DFT results

DFT (PBEsol) gives Ga₂AuAlBa [Imm2] a density of electronic states g(E) within roughly 0.2 eV on either side of the Fermi level of 0.411 states/eV per atom, a modulus of rigidity (Hill average) of 34.26 GPa, a Young's modulus E in the Hill approximation of 87.64 GPa, a ħω_p (directional average) of 5.071 eV, an orientationally averaged ρλ figure of merit of 14.11 10⁻¹⁶ Ω m² and a Poisson's ratio (Hill) of 0.279.

SCAN predicts that Al₂Mo₂Ti [P4/mbm] has a density of electronic states g(E) within roughly 0.2 eV on either side of the Fermi level of 0.297 states/eV per atom.

BEEF-vdW gives GaTiSc₂C [P4/mmm] a density of electronic states g(E) within roughly 0.2 eV on either side of the Fermi level of 0.498 states/eV per atom.

hybrid DFT (HSE06) gives hexagonal close-packed Ti (sheared by +1.8% between the [0001] and [112̄0] axes) a density of electronic states g(E) within roughly 0.2 eV on either side of the Fermi level of 0.569 states/eV per atom, an avg. Fermi velocity vF of 4.193 10⁵ m/s, an E_strain of 1.285 meV/atom and a shear stress component of 1.278 GPa.